DFT results

amorphous HfO$_2$ film surface with an areal OH density of 6.7/nm², (dimethylamino)dimethyl(3,3,3-trifluoropropyl)silane adsorbed, 1.19 nm² supercell by transition-state theory on rev-vdW-DF2//r²SCAN+rVV10 (remark: not checked against measurements; one patch of a glass that a learned potential made) => molecular desorption activation energy from the local Arrhenius slope at 250 °C 0.91 eV, log10 of the first-order rate constant for molecular desorption in s⁻¹ at 150 °C 9.3, log10 of the first-order rate constant for molecular desorption in s⁻¹ at 250 °C 11.4, log10 of the first-order rate constant for molecular desorption in s⁻¹ at 350 °C 12.8
W(110), with half a layer of O in threefold hollows (2×1), reaction MoO2Cl2 → MoO2Cl* + Cl*, 1.13 nm² cell by r²SCAN+rVV10 (remark: this method missed its lab check on barriers; a lower path may exist; a structure isn't fully relaxed; other bonds change too) => ΔE$_{TS}$ (vs. separated reactants) -2.26 eV
bare TiN(100), bis(ethylcyclopentadienyl)ruthenium adsorbed on a full inhibitor layer of diethyl disulfide (bound by Et2S2 → 2 C2H5S*; 2.8 per nm²), less one molecule per cell,, 1.78 nm² cell by transition-state theory on optB88-vdW//r²SCAN+rVV10 (remark: not checked against measurements; with estimated vibrations) => molecular desorption activation energy from the local Arrhenius slope at 250 °C 0.87 eV, log10 of the first-order rate constant for molecular desorption in s⁻¹ at 150 °C 7.9, log10 of the first-order rate constant for molecular desorption in s⁻¹ at 250 °C 9.9, log10 of the first-order rate constant for molecular desorption in s⁻¹ at 350 °C 11.2
methylated amorphous SiO2 (a model of SiOCH), with 2.8 Si-CH3 and 1.4 OH per nm², carrying the product of O-H* + Mo(cht)(CO)3 → O-Mo(CO)3(cht·H)*, reaction Mo(CO)3(cht·H)* + H2 → MoH(CO)3* + cht·H2, A = 1.45 nm², P = 10 Pa by transition-state theory on r²SCAN+rVV10 (remark: not checked against measurements; a higher saddle may lie on the way; one patch of a glass that a learned potential made; the precursor's own reaction is doubtful; the slab may have a lower form; with estimated vibrations) => Arrhenius activation energy of the surface reaction starting from the adsorbed state at 250 °C 0.99 eV, log10 of the prefactor of the reaction from the adsorbed state in s⁻¹ at 250 °C 10.0, log10 k$_{fwd}$ (k$_{fwd}$ in s⁻¹, adsorbed reactant) at 250 °C 0.5, base-10 logarithm of the reverse rate coefficient in s⁻¹ at 250 °C 3.0, log10 γ (γ = reaction probability per collision) at 250 °C -12.6
bare Ru(10-10), reaction MoOCl4 → MoCl4* + O*, 0.92 nm² cell by r²SCAN+rVV10 (remark: r2SCAN+rVV10's magnetism here may be an artefact) => partial charge of the reacting Mo atom at the transition state from Bader analysis 1.42 e, partial charge of the reacting O atom at the transition state from Bader analysis -0.94 e